Computed values

r2SCAN+U gives O3TiY (space group Cc, no. 9) a shear modulus of 73 GPa and a Young's modulus of 188 GPa.

PBEsol+DMFT at 600 K, paramagnetic predicts that Cd2FeMgO8Sn2 (space group C2, no. 5) has a gap of the paramagnet by DMFT of 0.5 eV.

r2SCAN predicts that the (10-11) facet of Ge2O6Pb (space group P-31m, no. 162) has an ionization energy of 7.64 eV.

r2SCAN gives O16Ru7Sn (space group Cmmm, no. 65) a shear modulus of 107 GPa and a Young's modulus of 281 GPa.

r2SCAN gives BaAu2NbS4 (space group P1) a volume of 24.2 Å³/atom.

r2SCAN gives PrPt2 (space group Fd-3m) a formation energy of -1.12 eV/atom.

HSE06 predicts that N2TiW (space group P41, no. 76) has a bulk modulus in HSE06 of 374 GPa, a shear modulus in HSE06 of 296 GPa and a Young's modulus in HSE06 of 702 GPa.

r2SCAN+DMFT at 600 K with a fixed double counting, paramagnetic predicts that Mn2Nb (space group I4/mmm, no. 139) (double counting: fixed, bands: r2scan, kelvin: 600) has a paramagnet's gap by DMFT of 0.0 eV and a largest instantaneous local moment along one axis by DMFT of 2.59 μB.